Computed values

RPBE//rev-vdW-DF2 gives the surface reaction Al(CH3CH(CH2)CH3)2(Me-amd)(ads) → Al(CH3CH(CH2)CH3)2(ads) + Me-amd(ads) on RuAl(110) with Al/Ru termination (Me-amd: N,N'-dimethylacetamidinate) an energy of the transition state relative to the gas-phase reactant of 0.54 eV.

r²SCAN+rVV10//rev-vdW-DF2 predicts that SiClN(CH3)2 bound to the Si-terminated (210) face of HfSi (unit cell with b < c < a) (remark: the same calculation in rev-vdW-DF2 missed its lab check) has a formation energy (against CH4(g), NH3(g), SiH4(g), HCl(g) and H2(g)) of -0.65 eV.

DFT-r2SCAN gives As_Si at the Si core of the vacancy-type Frank partial dislocation in hexagonal silicon carbide (SiC) (P63mc) (4H polytype, Burgers vector 1/4[0001], line along ⟨11-20⟩, fault plane (0001), lowest core structure found, one defect per 12.3 Å of line) (remark: this method missed its lab check in Si) a binding energy to the dislocation (positive if they attract, Fermi level 0.57 eV above the valence band) of 1.03 eV and a binding energy to the dislocation (positive if they attract, Fermi level 1.74 eV above the valence band) of 1.79 eV.

r²SCAN+rVV10 predicts that wurtzite AlN co-doped with Mg (4.17% of cation sites) and Ge (4.17% of cation sites) (stress-free, one quasi-random Al44Mg2Ge2N48 cell, uniform polarization reversal through the layered hexagonal structure) (remark: this method missed its lab check; real films switch at far lower fields) has an intrinsic coercive field from the path's steepest slope (forward) of 32.1 MV/cm and an intrinsic coercive field from the path's steepest slope (backward) of 32.2 MV/cm.

rev-vdW-DF2 gives the band of the Hf-O stretch of OH bonded to Hf (one mode per cell) at the reacting site after the step (O)2Hf(NEtMe)2* + H2O → (O)2Hf(NEtMe)(OH)* + HNEtMe (earlier: Hf(NEtMe)4 binds at O-H and loses NEtMe as HNEtMe, then the grafted group loses NEtMe as HNEtMe to another O-H) on a-SiO2 terminated by OH at an areal density of 4.1 nm⁻² (1.5 nm² cell) (remark: such values missed their lab check in r2SCAN+rVV10; one small patch, and a learned potential made the glass; the product may have lower forms; less sure, as it couples to atoms that were held) a harmonic wavenumber of 672 cm-1.

RPBE//r²SCAN+rVV10 predicts that initially bare α-Al2O3(1-102), after adsorbing 4.1 HBr per nm² (1.22 nm² cell) has a shift of the vacuum level from the unmodified surface (against the potential deep in the slab) of 1.85 eV.

RPBE//rev-vdW-DF2 gives the reaction NH3* → NH2* + H* on Mo(110) precovered with 3.6 PF3 per nm² (1.12 nm² cell) an activation barrier from the adsorbed reactant of 0.95 eV, a reverse activation barrier from the separately adsorbed products of 1.62 eV and an energy of the transition state less that on the clean surface, both relative to the gas of -0.16 eV.

TASK on r²SCAN geometries predicts that β-Ga2O3 (C2/m) with Ti on 1.67% of the Ga sites (6.3×10²⁰ cm⁻³) (periodic array of neutral dopants, site beside 6 O, at the undoped r2SCAN lattice, no spin-orbit coupling) (remark: the same calculation in HSE06 missed its lab check; other states lie between the host-like edges) has a computed change in the band gap on doping (between the host-like band edges) of 0.058 eV.

DFT-PBEsol predicts that the band of the rock of CH3 bonded to N (the 2nd highest in wavenumber of 3 such; one mode per cell) at the reacting site after the step SiMe3(NMe2) → SiMe3* + NMe2* on adsorbate-free β-Ga2O3(010) surface (1.4 nm² cell) (remark: not checked against measurements; the product may have lower forms; rough, from few k-points) has an infrared intensity (per cell, summed over both in-plane directions) of 4.5 km/mol.

HSE06 ΔSCF on r²SCAN+rVV10 geometries predicts that an In atom (in C2H6In; bonded to 2 C, and to 2 O of the surface) of the adsorbed product of the step O-H* + InMe3 → O-InMe2* + CH4 on GaN(0001) with 0.75 ML OH and 0.25 ML H2O together capping every top Ga atom (coverage 0.95 per nm²) (remark: its lab check passed, but had no case like this; the slab has an unscreened polarization field; the surface is metastable, as it has a lower form; the slab's own field lowers the top's lines by roughly 0.2 eV against the substrate's; its calibration, in a metal, may not carry over; the product may have lower forms) has a core-level In 3d5/2 binding energy (from the vacuum level of the adsorbate-free surface, calibrated to one measured line) of 449.64 eV.

DFT-r2SCAN predicts that interstitial Li at the P core of the Lomer edge dislocation in InP (F-43m) (Burgers vector 1/2⟨110⟩, line along ⟨110⟩, glide plane (001), core structure: 5/7 ring, one defect per 16.7 Å of line) (remark: the crystal between the cell's cores is strongly sheared) has a distance from Li to its nearest atom (at the core, charge +1) of 2.44 Å, a Löwdin charge of Li (at the core, charge +1) of 0.74 e, a distance of its best site from the core's centre (charge +1) of 9.1 Å and an excess Voronoi volume of its best site in the clean core (charge +1) of 1.6 %.

PBE0-D3(BJ) on r²SCAN+rVV10 geometries predicts that the reaction Al-O + HBr → Al-Br + H-O of one molecule with one Al-O bond in a-Al2SiO5 (at one 1.75 Å bond picked as typical, with the attacked Al bonded to 4 O, and the leaving O to 3 Al at angles of 93° and 146° to the bond) (remark: the same calculation in r2SCAN+rVV10 missed its lab check on reaction energies; a learned potential made the glass; other bonds change too; the search is unsure in glasses with a metal; the molecule splits at another bond first) has a reaction energy (from the free gas and the empty glass, negative if favourable) of 0.87 eV.

rev-vdW-DF2 predicts that Rh(CH2CHCH2)(CO)2 adsorbed on Si-terminated MnP-type RhSi(011) (axes b < a < c) precovered with 7.6 Cl per nm² (1.58 nm² cell) (remark: a rough estimate, and no saddle) has an energy to press the molecule through the layer, relative to the gas of 0.31 eV.

DFT-r2SCAN predicts that an O atom (bonded to 3 Ga; 2.60 Å from the defect) at an O vacancy with two H 4.2 and 7.2 Å away (charge +2; as one H on metal and a hydroxyl; the missing O was bonded to 3 Ga; the metals nearest to the vacant site are Ga at 1.9 Å, Ga at 2.2 Å, Ga at 2.3 Å, Ga at 3.0 Å and Ga at 3.0 Å) in amorphous In-Ga oxide (In:Ga = 1:5) (remark: such values missed their lab check; a learned potential made the glass) has a quadrupole coupling C_Q of ¹⁷O of 6.10 MHz and a field-gradient asymmetry η of 0.31.

optB88-vdW//rev-vdW-DF2 predicts that RuCp2 adsorbed on Ru(10-15) precovered with 8.9 O per nm² (1.69 nm² cell) (remark: the same calculation in rev-vdW-DF2 missed its lab check on clean surfaces; the layer rearranges into a higher form than its reference, and a lower one may exist; an adsorbate's ring lies on the surface, and has nearly left its metal; the layer has a lower arrangement that the search missed; the search may have missed a lower arrangement of the layer) has an adsorption energy (negative if bound) of -2.18 eV.

DFT-r2SCAN predicts that Si in fcc Cu at the Σ = 11 symmetric tilt boundary, GB plane (332), rotation axis [1-10] (one solute atom per 1.20 nm²) (remark: not checked against measurements) has a free-surface segregation energy from a substitutional site in bulk Cu (negative if bound) (solute left where the cleavage finds it) of -0.46 eV.